DFT results

Task: estimate the HSE06 on r²SCAN+rVV10 geometries result for 2H-WSe2 (P63/mmc) with P on 2.08% of the Se sites (6.7×10²⁰ cm⁻³) (bulk layered crystal, periodic array of neutral dopants, at the undoped r2SCAN+rVV10 lattice, no spin-orbit coupling) (remark: this method missed its lab check).
Answer: optical effective mass m*_opt (undoped host, rigid bands, same hole concentration) 0.778 m_0 and unscreened Drude plasma frequency of the pure host with equivalent rigid-band hole doping 1.09 eV

Q: What does DFT-HSE06 give for an Agᵢ center in alpha-Al₂O₃ (charge +2, spin 1/2, about Ci symmetry, nucleus: O with 4 Al at 1.92 to 2.10 Å and 1 Ag at 2.07 Å, 2.07 Å from the atom with the most spin, mean of 4 alike) (remark: the sign means little, as η is near 1)?
A: The e²qQ/h for ¹⁷O is 2.78 MHz and the η_EFG is 0.94.

Task: estimate the r²SCAN on HSE06 geometries result for Te on O's site in monoclinic ZrO2 (P21/c) (charge +1, spin 1/2, on the O site with 3 Zr at a mean 2.09 Å, about C1 symmetry, nucleus: O with 3 Zr at 2.07 to 2.22 Å, 3.03 Å from the atom with the most spin) (remark: this charge is never the stable one; in a test radical the isotropic part was over 25% off the all-electron value).
Answer: ¹⁷O isotropic hyperfine coupling constant -7.67 MHz and anisotropic part b of the ¹⁷O hyperfine interaction (A∥ = a_iso + 2b) -2.97 MHz

Q: What does PBEsol on r²SCAN geometries give for beryllium diffusing by the vacancy mechanism in Ru₂Al₃ (I4/mmm) (on the Ru sublattice, in a pair with one Ru vacancy) (remark: not checked against measurements)?
A: The vacancy–solute binding energy, positive for attraction is 0.40 eV.

Task: estimate the DFT-HSE06 result for Al_Si–B_Si in zircon-type HfSiO₄ (charge -1, spin 1/2, about Cs symmetry, nucleus: B with 4 O at 1.45 to 1.62 Å, part of the defect, 1.62 Å from the atom with the most spin) (remark: in a test radical the isotropic part was over 25% off the all-electron value).
Answer: smallest-magnitude ¹¹B A-tensor principal component -7.96 MHz, intermediate-magnitude principal value of the ¹¹B hyperfine tensor -16.2 MHz, largest-magnitude principal value of the ¹¹B hyperfine tensor -17.0 MHz and part of the ¹¹B hyperfine constant a_iso due to core-electron spin polarization 1.62 MHz

Task: estimate the ωB97M-V//ωB97X-D3(BJ) result for the gas-phase dissociative ionization e⁻ + PtCl2(cod) → PtCl(cod)⁺ + Cl + 2 e⁻ (cod: 1,5-cyclooctadiene) (remark: not checked against measurements).
Answer: 0 K thermochemical threshold energy 10.39 eV

Task: estimate the PBEsol on HSE06 geometries result for Si on Hf's site next to W on Hf's site in monoclinic HfO2 (P21/c) (charge -1, spin 1/2, about C1 symmetry, nucleus: Si with 3 O at 1.67 to 1.70 Å, part of the defect, 4.2 Å from the atom with the most spin) (remark: may be spin-contaminated).
Answer: site spin magnetisation (Voronoi-cell integration) -0.528 electrons

Task: estimate the HSE06 on r²SCAN geometries result for 1.56 at.% Mg-substituted Ge (Fd-3m, impurity density 6.8×10²⁰ cm⁻³) (regularly spaced neutral dopants, constrained to the pristine r2SCAN cell, no SO coupling, CBM assigned to the L point) (remark: not checked against measurements; the band is ill-defined at some k-points; the mass is rough, as the band is strongly mixed).
Answer: band velocity at the Fermi surface normalized to the undoped band's (corrected for the dopant array's band folding) 0.90

Q: What does rev-vdW-DF2 give for the band of the O-H stretch of weakly hydrogen-bonded OH bonded to two Ir (one mode per cell) at the reacting site after the step Ru(EtCp)2 → C14H17Ru* + H* (Ru(EtCp)2 dissociates at a C-H bond of an ethyl's CH3) on Ir(111), with a quarter layer of O in fcc hollows (2×2) (1.0 nm² cell) (remark: the product may have lower forms)?
A: The average length of the stretching bonds is 0.983 Å.

Task: estimate the HSE06 on r²SCAN geometries result for a Ga atom (neighbours O at 1.84, 1.89 and 1.91 Å; nearest metal Ga at 2.76 Å; 1.7 Å from the defect) with the most spin in its sphere at an O vacancy (charge +1; the missing O was bonded to 1 Ga and 3 Zn; nearest metals Ga at 1.7 Å, Zn at 2.0 Å, Zn at 2.6 Å, Zn at 2.8 Å and Ga at 3.2 Å) in amorphous oxide of Ga and Zn in the atomic ratio 1:5 (remark: a learned potential made the glass; this form is never the stable one in HSE06).
Answer: s-channel spin population in the atom's projector augmented-wave sphere 0.111 electrons, p-orbital spin population in the atom's PAW sphere 0.122 electrons and net spin of d character in the atom's projector augmented-wave sphere 0.008 electrons

Q: What does ωB97M-V/C-PCM//B3LYP-D4 give for the aqueous cleavage of the In-O bond of In(OH)2(H2O)-OIn(OH)2(H2O) (a cluster model of In2O3) by acid hydrolysis with H3O⁺ (3 further explicit waters, etchant at 1 mol/L, hydrolysis) (remark: this method missed its lab check; includes the metal's uptake of water; the metal may hold too few waters; forms with a further bridge, which can be much lower, were left out)?
A: The G_rel of the reactant complex (RC) at 25 °C, with the infinitely separated reactants set to zero is -118.6 kJ/mol, the transition-state Gibbs energy with respect to the separated reactants (In–O scission, 25 °C) is -77.9 kJ/mol and the G_rel of the product complex (25 °C, reference: infinitely separated reactants) is -91.9 kJ/mol.

Task: estimate the rev-vdW-DF2 with spin-orbit coupling result for the AbbA CbA structure of the antiparallel (AP) bilayer with MgCl₂ above GaS (bottom-up stacking notation, uppercase anions, strained into a commensurate 1×1 cell) (remark: not checked against measurements).
Answer: highest valence-band energy minus the top-side vacuum energy, at 0.25 of the way from the Γ point to the K point -6.279 eV, VBM weight on layer 1 from the bottom 97 %, VBM weight on layer 2 from the bottom 3 %, Γ-point CB edge position vs. top vacuum level -3.896 eV, contribution of layer 1 from the bottom to the conduction band minimum 98 % and contribution of layer 2 from the bottom to the conduction band minimum 2 %